DFT results

structural model 2 of the SiO<sub>2</sub> film on Si<sub>3</sub>N<sub>4</sub>, N atom (bonded to 2 Si at 1.66 to 1.68 Å with an angle of 88°; 0.0 Å from the defect's centre; 1.3 Å into the amorphous Si3N4 from the interface) at an N dangling bond (backed by two Si) (charge -1; 1.3 Å into the amorphous Si3N4 from the interface) in a stack; PBEsol ΔSCF on HSE06 geometries (remark: atoms' shifts narrowly missed their lab check; one small model of the interface); N 1s binding energy shift relative to the average inside the defect-free amorphous Si<sub>3</sub>N<sub>4</sub> -2.10 eV; initial-state (IS) core-level shift ΔE<sub>IS</sub> of N 1s, with the mean binding energy inside the defect-free amorphous Si<sub>3</sub>N<sub>4</sub> taken as zero -1.99 eV; screening contribution to the N 1s binding-energy shift with respect to the average inside the a-Si<sub>3</sub>N<sub>4</sub> without the defect -0.11 eV
dried amorphous SiO2, with strained, exposed Si and 1.4 free OH per nm², N atom (bonded to 2 C and Si) of intact adsorbed SiMe2(NMe2)2, coverage 0.69 per nm²; HSE06 ΔSCF on r2SCAN+rVV10 geometries (remark: not checked against measurements; one small patch, and a learned potential made the glass; the surface is metastable, as it has a lower form); N 1s core-level shift with respect to N bound to 2 C and Si in gaseous bis(dimethylamino)dimethylsilane 1.39 eV
InGaZnO<sub>4</sub> (indium gallium zinc oxide) (P2/m, monoclinic), N<sub>O</sub>–W<sub>In</sub> center, Ga and Zn ordered in rows, charge +2, on the In site with 6 O at 2.17 to 2.23 Å and the O site with 1 Ga at 1.94 Å and 3 In at 2.21 to 2.23 Å, atom: N with 1 W at 1.80 Å, 1 Ga at 2.05 Å and 2 In at 2.41 to 2.42 Å, part of the defect; HSE06 ΔSCF on r2SCAN geometries (remark: such values missed their lab check); N 1s core-level shift with respect to N_O in the -1 charge state 2.39 eV
distorted cubic TaN(100) without adsorbates, N atom (bonded to 2 C, and to Ta of the surface) of intact adsorbed pyridine, coverage 0.65 per nm²; r2SCAN ΔSCF on r2SCAN+rVV10 geometries (remark: not checked against measurements; the thin slab distorts; the surface is metastable, as it has a lower form; the slab is probably too thin, so it may be 0.4 eV off); core-level N 1s binding-energy shift (relative to N bonded to 2 C in gaseous pyridine, after adding the adsorbate-free surface's work function) -2.96 eV; initial-state part of the N 1s shift (relative to N bonded to 2 C in gaseous pyridine, after adding the adsorbate-free surface's work function) -0.11 eV; final-state (screening) part of the N 1s shift (relative to N bonded to 2 C in gaseous pyridine, after adding the adsorbate-free surface's work function) -2.85 eV
hydroxylated monoclinic HfO2(-111), with 2.3 terminal OH and 2.3 bridging OH per nm², N atom (bonded to 2 C and Si, and to Hf of the surface) of intact adsorbed trimethyl(pyrrolidino)silane, coverage 0.76 per nm²; r2SCAN ΔSCF on r2SCAN+rVV10 geometries (remark: not checked against measurements); core-level N 1s binding-energy shift (relative to N bonded to 2 C and Si in gaseous SiMe3(NC4H8)) 0.59 eV; initial-state part of the N 1s shift (relative to N bonded to 2 C and Si in gaseous SiMe3(NC4H8)) 1.99 eV; final-state (screening) part of the N 1s shift (relative to N bonded to 2 C and Si in gaseous SiMe3(NC4H8)) -1.40 eV
wurtzite GaN (P63mc), O on N's site next to a vacancy of Ga, charge -2, atom: N with 3 Ga at 1.85 Å, 2.1 Å from the defect; PBEsol ΔSCF on r2SCAN geometries (remark: such values missed their lab check); E<sub>B</sub>(N 1s) − E<sub>B</sub>(N 1s, perfect crystal) -2.12 eV
bare Si(100), with buckled dimers (p(2×2)), N atom (in C9H24HfN3; bonded to 2 C and Hf; one of 2 alike) of the adsorbed product of the step Hf(NEtMe)4 → Hf(NEtMe)3* + NEtMe*, coverage 0.85 per nm²; HSE06 ΔSCF on r2SCAN+rVV10 geometries (remark: not checked against measurements; the product may have lower forms); XPS chemical shift of N 1s referenced to N bonded to 2 C and one Hf in TEMAHf vapor 0.64 eV
Ir(111)-(2×2) with 0.25 ML of O in fcc sites, N atom (in C5H4N; bonded to 2 C, and to Ir of the surface) of reacted pyridine (split into C5H4N (on Ir and O) and H (on Ir)), coverage 0.98 per nm²; RPBE ΔSCF on r2SCAN+rVV10 geometries (remark: not checked against measurements; other products may be lower); core-level N 1s binding-energy shift (relative to N bonded to 2 C in gaseous pyridine, after adding the adsorbate-free surface's work function) -0.16 eV
C (Fd-3m), interstitial N, charge +1, atom: N with 3 C at 1.26 to 1.40 Å, part of the defect; HSE06 ΔSCF on r2SCAN geometries (remark: such values missed their lab check); N 1s core-level shift with respect to N_C in the +1 charge state -3.47 eV
bare Mo(110), N atom (bonded to 4 Mo of the surface) of reacted NF3 (split into N (on Mo) and 3 × F (on Mo)), coverage 0.89 per nm²; PBEsol ΔSCF on r2SCAN+rVV10 geometries (remark: not checked against measurements; other products may be lower); N 1s binding energy shift relative to N bonded to 3 F in gas-phase NF<sub>3</sub>, with the work function of the adsorbate-free surface added -12.47 eV
bare Ru(0001), N atom (in C4H12N2Ti; bonded to 2 C and Ti) of the adsorbed product of the step Ti(NMe2)3* → Ti(NMe2)2* + NMe2* (earlier: Ti(NMe2)4 dissociates at its bond to NMe2), coverage 0.99 per nm²; PBEsol ΔSCF on r2SCAN+rVV10 geometries (remark: not checked against measurements; the product may have lower forms; the hole is probably overscreened in this small cell); N 1s BE shift vs. N bonded to 2 C and Ti in Ti(NMe2)4(g) (adsorbate-free surface WF added) 0.05 eV
β-trisilicon tetranitride, point defect Sn<sub>Si</sub>, charge -2, atom: N with 2 Si at 1.62 Å, 1.8 Å from the defect; PBEsol ΔSCF on r2SCAN geometries (remark: such values missed their lab check); N 1s XPS chemical shift vs. the equivalent site in the defect-free crystal -3.37 eV; N 1s core-level shift with respect to the site-averaged pristine bulk value -3.66 eV